aqueous [NbOF3(OH)(H2O)]⁻, octahedral, singlet; B3LYP-D4/C-PCM with 12 explicit outer waters; av. Nb–F bond distance: 1.970 Å; average Nb–O distance to the oxo ligands: 1.753 Å; mean Nb–O(hydroxido) bond length: 1.965 Å; average Nb–OH₂ bond length: 2.380 Å; number of H-bonds donated to outer-shell waters: 3; H-bond count with outer waters (solute as acceptor): 7
NbOF<sub>4</sub>(OH)²⁻ (aq), octahedral, spin multiplicity 1; B3LYP-D4/C-PCM with 12 explicit outer waters; av. Nb–F bond distance: 2.017 Å; average Nb–O distance to the oxo ligands: 1.766 Å; mean Nb–O(hydroxido) bond length: 1.986 Å; number of H-bonds donated to outer-shell waters: 1; H-bond count with outer waters (solute as acceptor): 8